Simulation summary

ordered MgS₀.₂₅Se₀.₇₅ in Cm, no. 8 by r²SCAN => density ρ 2.999 g/cc, ⟨dNN⟩ 2.515 Å, lattice constant a 13.78 Å, b-axis lattice constant 4.154 Å, c 7.195 Å, conventional unit cell angle β 100.1 deg
Ge3Se4O2 in P1, +2.4% biaxial strain in the (010) plane, other dimensions held by DD-r²SCANH => calculated band gap Eg 2.4 eV
AsBi₃Se₃Te₃ in R3m, no. 160 by PET-MAD-S 1.6+D3(BJ) (machine-learned potential) => E_form -0.3 eV per atom
B₂GaN₂P in I-4m2, no. 119 by SevenNet-0 (machine-learned potential) (remark: doubtful: it relaxed to a cell whose proportions differ from the given one's by over 8%; without LO-TO splitting) => highest Γ-point phonon frequency 725 cm^-1
intermetallic Nb₅Fe in P4/mmm, no. 123, +0.8% biaxial strain in the (001) plane by r²SCAN => lattice constant a 3.269 Å, c 9.600 Å, density ρ 8.425 g/cc, ⟨dNN⟩ 2.793 Å, shortest center-to-vertex distance in the Fe coordination polyhedron 2.748 Å, d_max from Fe to its first coordination shell 2.748 Å
ordered MgZn₀.₅Cd₀.₅HfO₄ in Imm2, no. 44 by PBE0 => lowest optical-branch frequency at the BZ center (negative for an imaginary mode) 80.29 cm^-1
intermetallic TaNiGa in F-43m, no. 216, +2% biaxial strain in the (001) plane, other dimensions held by MS-PBEl => calculated band gap Eg 0.2 eV
W3Ge in Pm-3n by r²SCAN => lowest optical-branch frequency at the BZ center (negative for an imaginary mode) 103.8 cm^-1
L12 Pt₃Zr in Pm-3m, no. 221 by GGA-PBEsol => lattice constant a 3.992 Å, density ρ 17.65 g/cc, ⟨dNN⟩ 2.823 Å [measured: a = 3.99 Å]
ordered Rb₀.₅K₀.₅Ba₀.₅Sr₀.₅Cl₃ in R3, no. 146 by LAK (remark: doubtful) => mh* (harmonic average over directions) 5.691 m₀
manganese cobalt arsenide MnCoAs₄ in P2/m, no. 10 by rVV10 => total magnetic moment per atom 0.1 μB per atom
Ge2SeTe in R3m, +1% biaxial strain in the (0001) plane by HSE => calculated band gap Eg 0.7 eV